According to r2SCAN, a neutral Pt vacancy defect in AgPt₂Mo₉ (P2/m, No. 10) (24-atom host supercell, chemical potentials taken from the elemental phases) has an E_f of 4.01 eV.
At the PET-OMAD-S (machine-learned potential) level, Cd substituting for Ca (12-fold site) in Ca3Pd9B2Sn (P-3m1) (1 in 6) shows a substitutional energy of 1.00 eV.
At the BEEF-vdW level, RbLi2AcBi2 (P-3m1) shows a CBM effective mass of 0.62 mₑ.
At the PBEsol level, Zn₅VHf₆(010) surface (Cmmm, No. 65) (thickness t = 13.9 Å) shows a net spin moment of 0.00 μB/atom.
According to r²SCAN+rVV10, Sn substituting for Fe in Rh2O3(II)-type Fe2O3 (Pbcn) (1 in 16) (remark: doubtful: the moment doesn't fit the electron count, so bands are partly filled on this k-mesh) has a total spin moment per cell of 73.51 μ_B and a max. atomic spin moment m_s of 4.040 μ_B.
At the HSE12 level, Pt-site Cu (12-fold site) in Pt₃Ti₅ (P4̄m2, No. 115) (site fraction 1/12) shows a D(E) averaged from about 0.4 eV below to about 0.4 eV above E_F of 0.443 states/eV per atom.
At the r2SCAN level, orthorhombic YbF₃(010) surface (thickness t = 6.8 Å) shows a calculated energy band gap of 0.00 eV.
According to SOGGA, rocksalt ScAs(001) surface (Fm3̄m, No. 225) (thickness t = 13.5 Å) has a D(E) averaged from about 0.2 eV below to about 0.2 eV above E_F of 0.140 states/eV per atom.
At the r2SCAN level, SnCs₂Cl₂I₂ (I4/mmm, No. 139) shows an atomic volume of 43.0 Å3/atom.
At the rev-vdW-DF2 level, N-site As (6-fold site) in ZnMg₅N₄ (Pmmn, No. 59) (site fraction 1/16) (remark: doubtful: it includes the strain energy of another functional's geometry) shows a substitutional energy of 1.82 eV.
At the r2SCAN level, MgLu2B6 (P6/mmm) shows a C33 of 365.1 GPa, a C44 of 145.6 GPa, a ν_VRH of 0.130, a longitudinal acoustic velocity (polycrystalline average) of 7.234 km s⁻¹, an isotropic aggregate V_S of 4.717 km s⁻¹ and an elastic Debye temperature θ_D of 699.4 K.
At the HSE06 level, Nb-site Ta (8-fold site) in Nb₆Si₅ (C2/c, No. 15) (site fraction 1/24) shows a D(E) averaged from about 0.4 eV below to about 0.4 eV above E_F of 0.403 states/eV per atom.
At the r2SCAN level, Ru-site Be in B20 RuGe (P2₁3, No. 198) (12.5% Be-doped) shows a calculated electronic gap between occupied and empty levels of 0.000 eV.
At the PBEsol level, PtY₂N₂ (I4/mmm, No. 139) shows a D(E) averaged from about 0.4 eV below to about 0.4 eV above E_F of 0.180 states/eV per atom.
According to PBEsol, Zn-site Ag in LN-type TiZnO₃ (25% Ag-doped) has a total spin moment per cell of 1 μ_B and a max. atomic spin moment m_s of 0.390 μ_B.
According to r2SCAN, Ni₄CaBaGe₂(112̄0) surface (P6̄m2, No. 187) (thickness t = 6.1 Å) has a surface formation energy of 1.18 J m-2.
According to GW (G0W0 from r²SCAN), In substituting for Zn in Zn4P6N12O (I-43m) (1 in 8) has a calculated largest gap near E_F of 1.784 eV and a calculated electronic gap between occupied and empty levels of 1.757 eV.
According to optB88-vdW, Cd-site Ga in SnCd₂SiAs₄ (I4̄2m, No. 121) (site fraction 1/8) has a D(E) averaged from about 0.4 eV below to about 0.4 eV above E_F of 0.147 states/eV per atom.
According to MS-B86bl, Pt₂MoSe₂S₃Te (P1, No. 1) (remark: doubtful: it includes the strain energy of another functional's geometry) has an alloy formation enthalpy from the Cm parent compounds MoPt₂Se₅Te and MoPt₂S₅Te of 0.186 meV/atom.
According to PET-OMAD-S (machine-learned potential), Bi₂HgSn₂(100) surface (P1̄, No. 2) (thickness t = 13.2 Å) has a surface formation energy of 0.39 J m-2.
According to rVV10, Ga2Te5 (Cmc21) has a B_0 of 22 GPa.
According to r2SCAN, Ta4TiVO12 (Cm) has a net spin moment of 0.27 μB/atom.
According to PBEsol, MnLa₂KO₅ (Immm, No. 71) has a calculated energy band gap of 0.00 eV.
According to SCAN+rVV10, orthorhombic CuGeO₃ (remark: not the ground state) has a max. atomic spin moment m_s of 0.711 μ_B.